Simulation summary

Calculations on two-step (AB) thermal ALD of Mo on single-crystal Mo(321), A = MoO2Cl2, B = H2 (doses: 10 Pa for 2 s then 100 Pa for 10 s, with 5 s purges) with a mean-field microkinetic model on optB88-vdW//rev-vdW-DF2 (worse than guessing on published processes) (remark: this model missed its lab check; every site acts as a step edge in the model; saturation is unsure, as dense layers rebuild the surface; no growth of Mo, with solid MoO2 favoured; that may be false, as this functional puts deposition too far uphill) yield a net growth per cycle (GPC) of Mo at 100 °C of 0.00 atoms/nm², a net growth per cycle (GPC) of Mo at 200 °C of 0.00 atoms/nm², a net growth per cycle (GPC) of Mo at 300 °C of 0.00 atoms/nm² and a net growth per cycle (GPC) of Mo at 400 °C of 0.017 atoms/nm².